Simulation summary

r2SCAN on r2SCAN+rVV10 geometries predicts that 2H-MoSe2:Ti (P63/mmc, [Ti] = 6.7×10²⁰ cm⁻³, 4.17% of Mo sites) (non-SOC calculation, bulk layered phase, ordered array of charge-neutral dopants, undoped lattice constants from r2SCAN+rVV10) (remark: not checked against measurements) has an energy of the conduction valley at 0.25 of the way from K to H relative to the band edge in the undoped host of 0.179 eV, a change on doping of the conduction-band valley energy at 0.25 from K to H relative to EC of -0.001 eV, a depth of the K valence valley below the VBM, undoped host of 0.323 eV and a Δ depth of the K valence valley below the valence band edge, doped vs. undoped of -0.082 eV.
LAK on r2SCAN+rVV10 geometries predicts that 2H-WSe2:Cl (P63/mmc, [Cl] = 5.0×10²⁰ cm⁻³, 1.56% of Se sites) (non-SOC calculation, bulk layered phase, ordered array of charge-neutral dopants, undoped lattice constants from r2SCAN+rVV10) (remark: not checked against measurements) has an energy of the conduction valley at 0.25 of the way from K to H relative to the band edge in the undoped host of 0.263 eV, a change on doping of the conduction-band valley energy at 0.25 from K to H relative to EC of 0.048 eV, a depth of the K valence valley below the VBM, undoped host of 0.223 eV and a Δ depth of the K valence valley below the valence band edge, doped vs. undoped of -0.006 eV.